{"formula": "GeO4Si", "sg": "P21/c", "case": "neutral silicon antisite on the germanium site, 36-atom cell, chemical potentials of the pure elements", "xc": "PBE+rVV10L", "remark": "doubtful: it includes the strain energy of another functional's geometry", "defect formation energy [eV]": -2.99}
{"formula": "AlGa2N3", "sg": "Imm2", "case": "neutral vacancy on the nitrogen sublattice (next to 2 Al and 2 Ga), 30-atom cell, chemical potentials of the pure elements", "xc": "optB86b-vdW", "remark": "doubtful: it includes the strain energy of another functional's geometry", "defect formation energy [eV]": 4.87}
{"formula": "Cu4MgSn", "sg": "F-43m", "case": "neutral vacancy on the magnesium sublattice, 24-atom cell, chemical potentials of the pure elements", "xc": "PET-OMat-S (machine-learned potential)", "defect formation energy [eV]": 1.50}
{"formula": "Hf4N5Zr", "sg": "R-3m", "case": "neutral vacancy on the nitrogen sublattice (site 1 of 3), 30-atom cell, chemical potentials of the pure elements", "xc": "MACE-MPA-0 (machine-learned potential)", "defect formation energy [eV]": 3.26}
{"formula": "Mg2Ni3Ga", "sg": "R-3m", "case": "neutral Ga vacancy, 24-atom cell, from the pure elements", "xc": "MACE-MPA-0 (machine-learned potential)", "defect formation energy [eV]": 2.27}
{"formula": "NaLiTaNbO6", "sg": "R3", "case": "neutral Li-on-Na antisite, 40-atom cell, from the pure elements", "xc": "r²SCAN", "remark": "doubtful: it includes the strain energy of another functional's geometry", "defect formation energy [eV]": -0.24}
{"formula": "alpha-tellurium dioxide", "sg": "P41212", "case": "neutral interstitial hydrogen atom, 24-atom host supercell, O-rich regime", "xc": "revPBE+D3(BJ)", "remark": "doubtful: it includes the strain energy of another functional's geometry", "defect formation energy [eV]": 0.74}
{"formula": "MoS7SeW3", "sg": "P3m1", "case": "neutral vacancy on the tungsten sublattice (site 3 of 3), 48-atom cell, chemical potentials of the pure elements", "xc": "MACE-MPA-0 (machine-learned potential)", "remark": "doubtful: it includes the strain energy of another functional's geometry", "defect formation energy [eV]": 4.40}
{"formula": "MoS2Se2Ta", "sg": "P-6m2", "case": "neutral vacancy on the selenium sublattice, 24-atom cell, chemical potentials of the pure elements", "xc": "PET-OMAD-S (machine-learned potential)", "remark": "doubtful: it includes the strain energy of another functional's geometry", "defect formation energy [eV]": 3.15}
{"formula": "matlockite (ClFPb)", "case": "neutral vacancy on the fluorine sublattice, 24-atom cell, chemical potentials of the pure elements", "xc": "SevenNet-0 (machine-learned potential)", "defect formation energy [eV]": 3.80}
{"formula": "CuMnSb", "sg": "I-4m2", "case": "neutral interstitial oxygen atom, 24-atom cell, chemical potentials of the pure elements", "xc": "PBEsol", "defect formation energy [eV]": -0.27}
{"formula": "Cu2Mg", "sg": "Fd-3m", "case": "neutral vacancy on the copper sublattice, 24-atom host supercell, Mg-rich regime", "xc": "MACE-MPA-0 (machine-learned potential)", "defect formation energy [eV]": 0.83}
{"formula": "In4AsP3", "sg": "P-43m", "case": "neutral As vacancy, 32-atom cell, from the pure elements", "xc": "LDA", "remark": "doubtful: it includes the strain energy of another functional's geometry", "defect formation energy [eV]": 3.10}
{"formula": "Se4Ti3", "sg": "P63/m", "case": "neutral vacancy on the selenium sublattice (4-fold site), 28-atom host supercell, Se-rich regime", "xc": "PET-MAD-S 1.6 (machine-learned potential)", "defect formation energy [eV]": 4.04}
{"formula": "CoPt3Si4", "sg": "Pm", "case": "neutral native silicon interstitial, 32-atom cell, chemical potentials of the pure elements", "xc": "PBE", "defect formation energy [eV]": 3.11}
{"formula": "alpha-GeTe", "sg": "R3m", "case": "neutral Ge-on-Te antisite, under +1% of biaxial strain in the (0001) plane, 32-atom cell, Te-rich", "xc": "PBEsol", "defect formation energy [eV]": 1.64}
{"formula": "GeSi9", "sg": "Cm", "case": "neutral interstitial lithium atom, 30-atom host supercell, Si-rich regime", "xc": "PET-MAD-S 1.6 (machine-learned potential)", "defect formation energy [eV]": -0.09}
{"formula": "Ga5AlAs4Sb2", "sg": "P1", "case": "neutral As vacancy (site 2 of 4), 24-atom cell, from the pure elements", "xc": "PET-OMat-S (machine-learned potential)", "defect formation energy [eV]": 2.41}
{"formula": "Ga3InS2Te2", "sg": "P3m1", "case": "neutral interstitial hydrogen atom, 32-atom cell, chemical potentials of the pure elements", "xc": "PBE+D3(BJ)", "defect formation energy [eV]": 1.09}
{"formula": "2H-molybdenum ditelluride", "sg": "P63/mmc", "case": "neutral vacancy on the molybdenum sublattice, 24-atom host supercell, Te-rich regime", "xc": "r²SCAN+rVV10", "remark": "doubtful", "defect formation energy [eV]": 2.51}
{"formula": "Se4VW", "sg": "P-6m2", "case": "neutral vanadium antisite on the tungsten site, 24-atom cell, chemical potentials of the pure elements", "xc": "LDA", "remark": "doubtful: it includes the strain energy of another functional's geometry", "defect formation energy [eV]": -0.44}
{"formula": "Al3As7Ga4", "sg": "Cm", "case": "neutral vacancy on the aluminum sublattice (site 1 of 3), 42-atom cell, chemical potentials of the pure elements", "xc": "MACE-MPA-0 (machine-learned potential)", "defect formation energy [eV]": 3.30}
{"formula": "AlAs6Ga5", "sg": "P3m1", "case": "neutral native aluminum interstitial, 36-atom cell, chemical potentials of the pure elements", "xc": "PBEsol", "remark": "doubtful", "defect formation energy [eV]": 2.25}
{"formula": "Ag2AlGaS4", "sg": "I-4", "case": "neutral aluminum antisite on the gallium site, 32-atom cell, chemical potentials of the pure elements", "xc": "WC", "remark": "doubtful: it includes the strain energy of another functional's geometry", "defect formation energy [eV]": -1.01}